Computed values

Task: estimate the PBEsol result for Ti4Nb2CN5 (C2/m, No. 12) (remark: without LO-TO splitting).
Answer: top optical phonon 721 cm⁻¹

Q: What does r2SCAN give for SnZn2Sb2 (I4cm, No. 108) (remark: without LO-TO splitting)?
A: The top optical phonon is 196 cm⁻¹.